Relaxed structures from a DFT study of Ga on Si's site at the perfect screw dislocation in Si (Fd-3m)

They can include metastable forms and reference structures, such as a clean host or a free molecule. Learned potentials proposed many of the starting structures, and made any amorphous part.

The defect in the dipole's cell (GaSi575, charge -1), relaxed in r2SCAN:
576
Lattice="20.3435 -18.8596 1.9249 19.8426 18.8596 -1.9245 0 0 15.3992" pbc="T T T"
Si 28.891 9.814 -0.953
Si 13.284 8.966 -0.689
Si 26.657 9.072 -0.731
Si 13.279 6.611 -0.625
Si 15.504 9.772 -0.551
Si 24.411 13.009 -0.572
Si 17.763 5.876 -0.459
Si 24.44 5.927 -0.529
Si 19.973 9.04 -0.491
Si 22.195 9.845 -0.532
Si 15.503 12.13 -0.519
Si 22.188 12.204 -0.482
Si 19.982 6.683 -0.448
Si 17.721 12.935 -0.443
Si 17.791 3.522 -0.319
Si 17.698 15.29 -0.314
Si 19.91 16.106 -0.291
Si 13.57 -0.454 0.049
Si 15.735 0.363 -0.028
Si 39.058 0.387 0.009
Si 19.848 18.458 -0.046
Si 5.595 0.442 0.081
Si 28.799 0.538 0.283
Si 24.648 -3.502 0.396
Si 13.504 -2.813 0.359
Si 5.487 2.786 0.358
Si 34.549 3.476 0.392
Si 26.868 -2.692 0.536
Ga 32.309 2.646 0.545
Si 11.319 -3.704 0.644
Si 7.718 3.509 0.607
Si 11.307 -6.023 0.719
Si 7.711 5.884 0.703
Si 29.145 -6.67 0.839
Si 30.02 6.661 0.852
Si 30.021 9.021 0.922
Si 9.054 -6.687 1.045
Si 9.925 6.653 1.05
Si 9.926 9.017 0.971
Si 31.36 -5.899 1.185
Si 27.758 3.679 1.249
Si 27.766 6 1.175
Si 12.162 9.761 1.192
Si 25.547 9.848 1.242
Si 31.354 -3.525 1.276
Si 14.409 5.845 1.347
Si 25.545 12.213 1.303
Si 6.762 -2.664 1.379
Si 12.204 2.678 1.35
Si 16.632 6.645 1.441
Si 23.325 6.707 1.407
Si 16.626 9.002 1.391
Si 23.319 9.064 1.375
Si 18.847 9.807 1.434
Si 14.382 12.908 1.397
Si 4.543 -3.487 1.501
Si 33.588 -2.803 1.535
Si 25.57 2.796 1.53
Si 14.425 3.487 1.493
Si 21.105 5.904 1.484
Si 18.837 12.162 1.476
Si 21.056 12.968 1.466
Si 10.285 -0.55 1.603
Si 18.916 2.735 1.639
Si 21.127 3.547 1.617
Si 21.027 15.323 1.606
Si 33.461 -0.459 1.783
Si 25.504 0.437 1.84
Si 23.34 -0.379 1.918
Si 2.196 0.417 1.907
Si 12.405 0.353 1.883
Si 18.989 0.385 1.904
Si 35.687 0.366 1.903
Si 16.783 -0.432 1.955
Si 6.675 -0.339 2.028
Si 19.158 -16.12 2.18
Si 21.368 -15.307 2.201
Si 21.281 -3.537 2.209
Si 16.832 -2.785 2.186
Si 21.347 -12.951 2.333
Si 19.092 -6.697 2.338
Si 21.309 -5.891 2.349
Si 14.62 -3.591 2.29
Si 23.491 -2.721 2.255
Si 35.672 2.714 2.258
Si 4.362 3.575 2.284
Si 16.884 -12.209 2.374
Si 23.565 -12.148 2.408
Si 16.882 -9.856 2.424
Si 23.566 -9.789 2.44
Si 19.1 -9.051 2.381
Si 14.631 -5.946 2.42
Si 14.674 -13.031 2.465
Si 25.792 -6.626 2.514
Si 10.154 -2.774 2.511
Si 12.413 -9.096 2.623
Si 25.785 -8.982 2.577
Si 12.416 -6.747 2.63
Si 28.042 -3.491 2.581
Si 31.124 3.49 2.576
Si 28.028 -5.859 2.701
Si 8.813 2.868 2.654
Si 31.139 5.844 2.718
Si 28.806 0.574 2.807
Si 8.71 0.562 2.93
Si 28.894 9.827 2.902
Si 7.934 -5.867 3.037
Si 11.059 5.849 3.043
Si 32.509 -6.748 3.108
Si 28.898 2.881 3.11
Si 26.663 9.071 3.147
Si 7.946 -3.498 3.155
Si 30.25 -2.764 3.221
Si 11.061 3.483 3.183
Si 13.284 6.635 3.231
Si 26.664 6.714 3.16
Si 13.278 8.997 3.167
Si 24.44 5.931 3.33
Si 15.505 9.778 3.301
Si 22.192 9.838 3.314
Si 15.498 12.134 3.333
Si 24.409 12.998 3.266
Si 34.714 -3.598 3.448
Si 17.758 5.868 3.388
Si 19.977 6.676 3.398
Si 19.971 9.033 3.356
Si 22.187 12.195 3.364
Si 17.716 12.942 3.409
Si 3.393 -2.718 3.484
Si 15.565 2.697 3.475
Si 17.781 3.511 3.526
Si 24.457 3.576 3.455
Si 17.691 15.299 3.54
Si 36.923 -2.783 3.551
Si 22.246 2.768 3.563
Si 19.904 16.108 3.565
Si 26.775 -0.335 3.713
Si 3.24 -0.377 3.821
Si 36.867 -0.427 3.774
Si 15.606 0.355 3.829
Si 22.293 0.417 3.831
Si 32.498 0.37 3.841
Si 39.077 0.385 3.833
Si 19.828 18.459 3.828
Si 13.381 -0.46 3.93
Si 20.103 -0.402 3.859
Si 5.406 0.437 3.899
Si 22.496 -16.093 4.1
Si 18.043 -15.349 4.15
Si 17.952 -3.57 4.126
Si 20.163 -2.754 4.104
Si 30.383 -0.54 4.131
Si 24.639 -3.485 4.242
Si 13.49 -2.805 4.208
Si 5.473 2.796 4.21
Si 34.512 3.483 4.242
Si 18.007 -12.99 4.276
Si 24.688 -12.93 4.335
Si 20.226 -12.18 4.268
Si 20.222 -9.822 4.308
Si 15.755 -6.729 4.333
Si 22.44 -6.657 4.299
Si 17.973 -5.925 4.257
Si 13.533 -12.252 4.432
Si 15.755 -9.086 4.364
Si 22.444 -9.016 4.351
Si 24.662 -5.848 4.394
Si 26.858 -2.662 4.36
Si 32.279 2.694 4.397
Si 26.91 -12.149 4.506
Si 13.537 -9.898 4.501
Si 26.912 -9.794 4.519
Si 11.258 -3.528 4.458
Si 7.658 3.685 4.494
Si 11.266 -5.903 4.555
Si 7.67 6.005 4.569
Si 29.148 -6.682 4.692
Si 30.017 6.665 4.696
Si 29.14 -9.041 4.765
Si 9.93 9.027 4.822
Si 30.016 9.023 4.774
Si 9.05 -6.67 4.902
Si 9.922 6.668 4.895
Si 31.4 -6.017 5.017
Si 27.802 5.888 5.042
Si 31.412 -3.697 5.089
Si 27.798 3.512 5.142
Si 12.159 9.778 5.068
Si 25.532 9.872 5.09
Si 6.772 -2.696 5.199
Si 12.214 2.648 5.227
Si 14.409 5.831 5.194
Si 16.628 8.996 5.238
Si 23.313 9.066 5.226
Si 25.531 12.226 5.156
Si 4.551 -3.504 5.338
Si 14.433 3.469 5.346
Si 21.097 5.907 5.333
Si 16.633 6.638 5.29
Si 23.316 6.709 5.259
Si 18.849 9.805 5.281
Si 18.842 12.163 5.322
Si 14.382 12.916 5.252
Si 21.063 12.972 5.313
Si 33.598 -2.808 5.374
Si 25.572 2.789 5.389
Si 8.691 0.531 5.452
Si 18.908 2.736 5.485
Si 21.119 3.552 5.464
Si 21.039 15.328 5.45
Si 6.572 -0.372 5.732
Si 33.658 -0.446 5.676
Si 18.969 0.385 5.73
Si 25.691 0.443 5.659
Si 16.779 -0.435 5.758
Si 23.466 -0.372 5.76
Si 2.194 0.415 5.806
Si 35.825 0.363 5.763
Si 12.302 0.323 5.877
Si 19.178 -16.124 6.03
Si 16.825 -2.785 6.026
Si 21.386 -15.315 6.052
Si 14.615 -3.595 6.135
Si 21.29 -3.53 6.063
Si 23.506 -2.715 6.114
Si 35.67 2.704 6.1
Si 4.362 3.574 6.142
Si 21.355 -12.958 6.181
Si 16.88 -12.215 6.224
Si 19.098 -9.052 6.233
Si 19.093 -6.695 6.192
Si 21.313 -5.886 6.201
Si 14.657 -13.019 6.322
Si 23.573 -12.154 6.258
Si 16.876 -9.857 6.275
Si 23.567 -9.797 6.289
Si 14.631 -5.949 6.261
Si 12.407 -9.091 6.444
Si 25.793 -9.014 6.421
Si 12.408 -6.734 6.432
Si 25.788 -6.651 6.357
Si 28.01 -3.497 6.404
Si 8.823 2.754 6.36
Si 31.128 3.48 6.443
Si 28.012 -5.864 6.545
Si 10.164 -2.884 6.504
Si 31.131 5.851 6.559
Si 30.361 -0.573 6.653
Si 10.267 -0.578 6.78
Si 28.889 9.821 6.75
Si 7.918 -5.862 6.895
Si 30.259 -2.88 6.93
Si 11.043 5.846 6.886
Si 32.503 -6.726 7.005
Si 7.916 -3.497 7.033
Si 11.03 3.478 7.004
Si 26.653 6.727 6.965
Si 13.285 8.965 7.009
Si 26.655 9.075 6.971
Si 28.915 2.761 7.083
Si 13.28 6.61 7.074
Si 15.505 9.77 7.147
Si 24.412 13.009 7.127
Si 17.763 5.876 7.241
Si 24.438 5.928 7.173
Si 19.973 9.04 7.209
Si 22.195 9.845 7.167
Si 15.504 12.127 7.177
Si 22.188 12.204 7.217
Si 34.706 -3.589 7.301
Si 3.414 -2.72 7.325
Si 15.58 2.706 7.333
Si 24.446 3.572 7.305
Si 19.982 6.683 7.251
Si 17.722 12.934 7.255
Si 36.917 -2.781 7.412
Si 22.235 2.767 7.406
Si 17.79 3.522 7.38
Si 17.7 15.29 7.386
Si 19.911 16.105 7.408
Si 32.397 0.326 7.557
Si 22.289 0.414 7.635
Si 13.57 -0.453 7.749
Si 3.371 -0.376 7.678
Si 20.082 -0.403 7.685
Si 26.667 -0.368 7.707
Si 36.867 -0.431 7.679
Si 15.735 0.364 7.671
Si 39.058 0.386 7.708
Si 19.849 18.457 7.654
Si 5.596 0.442 7.779
Si 20.154 -2.754 7.95
Si 22.495 -16.091 7.965
Si 18.04 -15.34 7.982
Si 17.943 -3.565 7.973
Si 28.787 0.535 7.988
Si 18.012 -12.986 8.123
Si 20.23 -12.18 8.113
Si 22.438 -6.663 8.148
Si 17.965 -5.922 8.106
Si 24.646 -3.503 8.095
Si 13.504 -2.812 8.059
Si 5.49 2.786 8.058
Si 34.525 3.467 8.089
Si 24.69 -12.929 8.195
Si 20.223 -9.825 8.156
Si 15.75 -9.084 8.215
Si 22.443 -9.02 8.198
Si 15.746 -6.727 8.183
Si 24.661 -5.862 8.241
Si 26.867 -2.694 8.238
Si 32.304 2.65 8.218
Si 13.523 -12.234 8.288
Si 13.522 -9.869 8.349
Si 11.319 -3.702 8.344
Si 7.721 3.509 8.307
Si 26.905 -12.128 8.404
Si 26.909 -9.778 8.396
Si 11.306 -6.021 8.419
Si 7.711 5.884 8.402
Si 29.145 -6.669 8.538
Si 29.145 -9.033 8.617
Si 30.016 6.669 8.552
Si 30.02 9.029 8.624
Si 9.053 -6.682 8.747
Si 9.926 6.653 8.749
Si 9.926 9.016 8.67
Si 31.36 -5.9 8.883
Si 27.763 6.004 8.876
Si 12.162 9.76 8.89
Si 25.545 9.851 8.944
Si 31.352 -3.526 8.977
Si 12.204 2.678 9.05
Si 27.754 3.683 8.954
Si 14.409 5.845 9.046
Si 25.544 12.215 9.003
Si 6.762 -2.663 9.078
Si 16.632 6.646 9.14
Si 23.323 6.709 9.108
Si 16.626 9.002 9.09
Si 23.317 9.066 9.075
Si 18.846 9.807 9.133
Si 14.382 12.907 9.089
Si 4.544 -3.487 9.201
Si 33.584 -2.8 9.229
Si 25.566 2.796 9.233
Si 14.425 3.487 9.192
Si 21.103 5.904 9.184
Si 18.837 12.163 9.176
Si 21.055 12.969 9.166
Si 10.286 -0.549 9.302
Si 18.913 2.735 9.339
Si 21.122 3.547 9.317
Si 21.027 15.323 9.305
Si 33.468 -0.455 9.509
Si 25.502 0.436 9.543
Si 23.337 -0.381 9.618
Si 2.197 0.416 9.605
Si 12.405 0.354 9.582
Si 18.989 0.385 9.604
Si 35.695 0.36 9.609
Si 16.782 -0.432 9.655
Si 6.675 -0.338 9.726
Si 19.155 -16.121 9.88
Si 21.367 -15.306 9.901
Si 21.279 -3.54 9.908
Si 16.832 -2.785 9.886
Si 21.347 -12.951 10.032
Si 19.088 -6.702 10.038
Si 21.306 -5.894 10.048
Si 14.62 -3.59 9.99
Si 23.489 -2.723 9.955
Si 35.651 2.704 9.97
Si 4.363 3.575 9.982
Si 16.879 -12.223 10.073
Si 23.565 -12.148 10.107
Si 16.873 -9.864 10.124
Si 23.565 -9.79 10.14
Si 19.095 -9.059 10.081
Si 14.631 -5.945 10.12
Si 14.655 -13.028 10.165
Si 25.791 -6.628 10.213
Si 10.154 -2.773 10.211
Si 12.413 -9.093 10.324
Si 25.785 -8.983 10.277
Si 12.416 -6.744 10.33
Si 28.04 -3.495 10.282
Si 31.16 3.476 10.259
Si 28.027 -5.863 10.401
Si 8.815 2.868 10.354
Si 31.15 5.844 10.403
Si 28.807 0.56 10.511
Si 8.71 0.562 10.63
Si 28.89 9.836 10.6
Si 7.932 -5.861 10.736
Si 11.059 5.85 10.743
Si 32.509 -6.75 10.806
Si 28.909 2.867 10.794
Si 26.662 9.073 10.847
Si 7.945 -3.494 10.854
Si 30.248 -2.772 10.923
Si 11.062 3.483 10.883
Si 13.284 6.636 10.931
Si 26.663 6.715 10.863
Si 13.277 8.998 10.867
Si 24.439 5.933 11.03
Si 15.504 9.781 10.999
Si 22.191 9.839 11.015
Si 15.497 12.137 11.03
Si 24.408 13 10.967
Si 34.714 -3.6 11.142
Si 17.757 5.869 11.088
Si 19.976 6.677 11.098
Si 19.97 9.034 11.056
Si 22.186 12.196 11.064
Si 17.716 12.942 11.108
Si 3.394 -2.718 11.183
Si 15.564 2.698 11.175
Si 17.779 3.512 11.226
Si 24.45 3.578 11.154
Si 17.691 15.299 11.241
Si 36.924 -2.784 11.25
Si 22.241 2.768 11.261
Si 19.903 16.109 11.264
Si 26.771 -0.339 11.415
Si 3.24 -0.377 11.521
Si 36.871 -0.429 11.485
Si 15.606 0.356 11.529
Si 22.292 0.417 11.532
Si 39.08 0.384 11.532
Si 19.829 18.459 11.529
Si 13.381 -0.46 11.63
Si 20.103 -0.402 11.559
Si 5.406 0.437 11.598
Si 32.498 0.357 11.561
Si 22.498 -16.093 11.798
Si 18.028 -15.348 11.84
Si 17.952 -3.57 11.826
Si 20.163 -2.754 11.804
Si 30.38 -0.554 11.841
Si 24.637 -3.487 11.942
Si 13.49 -2.804 11.908
Si 5.473 2.796 11.909
Si 18.004 -12.991 11.978
Si 24.688 -12.931 12.034
Si 20.225 -12.182 11.967
Si 20.22 -9.824 12.008
Si 22.442 -9.018 12.05
Si 15.755 -6.729 12.032
Si 22.438 -6.659 11.998
Si 17.973 -5.925 11.957
Si 34.514 3.479 11.961
Si 13.538 -12.247 12.139
Si 15.756 -9.086 12.065
Si 24.66 -5.85 12.094
Si 26.856 -2.667 12.06
Si 32.284 2.683 12.102
Si 26.91 -12.15 12.205
Si 13.537 -9.893 12.202
Si 26.911 -9.795 12.218
Si 11.258 -3.527 12.158
Si 7.658 3.685 12.193
Si 11.266 -5.902 12.255
Si 7.67 6.004 12.269
Si 29.147 -6.686 12.392
Si 30.019 6.664 12.391
Si 29.14 -9.044 12.465
Si 9.93 9.026 12.522
Si 30.015 9.022 12.461
Si 9.048 -6.663 12.601
Si 9.922 6.668 12.595
Si 31.4 -6.023 12.716
Si 27.807 5.882 12.738
Si 31.413 -3.706 12.789
Si 27.807 3.505 12.839
Si 12.159 9.779 12.769
Si 25.532 9.872 12.791
Si 6.771 -2.695 12.9
Si 12.214 2.648 12.928
Si 14.409 5.832 12.894
Si 16.626 9 12.938
Si 23.312 9.067 12.926
Si 25.53 12.226 12.856
Si 4.55 -3.503 13.039
Si 14.433 3.47 13.046
Si 21.097 5.907 13.033
Si 16.632 6.641 12.99
Si 23.315 6.71 12.959
Si 18.849 9.806 12.981
Si 18.841 12.164 13.022
Si 14.383 12.915 12.953
Si 21.062 12.972 13.013
Si 33.602 -2.821 13.066
Si 25.574 2.79 13.078
Si 8.69 0.532 13.152
Si 18.907 2.737 13.184
Si 21.117 3.552 13.163
Si 21.037 15.329 13.15
Si 33.662 -0.473 13.387
Si 6.571 -0.371 13.432
Si 18.969 0.385 13.43
Si 25.692 0.445 13.361
Si 16.779 -0.435 13.457
Si 23.468 -0.372 13.46
Si 2.194 0.415 13.505
Si 35.822 0.365 13.465
Si 12.301 0.323 13.577
Si 19.172 -16.124 13.722
Si 21.381 -15.315 13.744
Si 16.825 -2.785 13.726
Si 14.615 -3.595 13.834
Si 21.291 -3.53 13.763
Si 23.507 -2.715 13.813
Si 35.685 2.709 13.816
Si 4.358 3.574 13.839
Si 21.353 -12.959 13.88
Si 16.879 -12.216 13.928
Si 19.098 -9.052 13.934
Si 19.093 -6.695 13.892
Si 21.313 -5.887 13.9
Si 14.657 -13.022 14.03
Si 23.571 -12.156 13.957
Si 16.876 -9.858 13.977
Si 23.564 -9.8 13.989
Si 14.631 -5.95 13.961
Si 12.407 -9.092 14.147
Si 25.79 -9.019 14.12
Si 12.408 -6.735 14.132
Si 25.783 -6.658 14.057
Si 28.004 -3.512 14.103
Si 8.822 2.754 14.06
Si 31.12 3.489 14.124
Si 28.005 -5.875 14.244
Si 10.164 -2.884 14.204
Si 31.126 5.843 14.247
Si 30.365 -0.603 14.359
Si 10.267 -0.578 14.48
Si 7.917 -5.862 14.595
Si 30.247 -2.9 14.626
Si 11.042 5.846 14.586
Si 32.503 -6.726 14.706
Si 7.915 -3.497 14.733
Si 11.03 3.478 14.704
Si 26.656 6.723 14.663
Si 28.926 2.764 14.773
Si 34.706 -3.592 15.003
Si 3.413 -2.72 15.025
Si 15.581 2.706 15.033
Si 24.45 3.571 15
Si 36.916 -2.781 15.112
Si 22.238 2.768 15.104
Si 32.393 0.306 15.224
Si 22.29 0.414 15.334
Si 3.37 -0.376 15.379
Si 20.083 -0.403 15.384
Si 26.677 -0.365 15.407
Si 36.867 -0.43 15.379
Si 20.155 -2.753 15.649
Si 22.49 -16.091 15.661
Si 18.047 -15.342 15.676
Si 17.944 -3.565 15.672
Si 18.013 -12.986 15.825
Si 20.23 -12.18 15.812
Si 22.439 -6.662 15.848
Si 17.965 -5.921 15.806
Si 24.689 -12.93 15.894
Si 20.224 -9.824 15.856
Si 15.75 -9.084 15.917
Si 22.444 -9.019 15.898
Si 15.746 -6.727 15.883
Si 24.661 -5.861 15.941
Si 13.521 -12.24 15.996
Si 13.523 -9.875 16.05
Si 26.904 -12.129 16.104
Si 26.908 -9.779 16.096
Si 29.144 -9.034 16.317
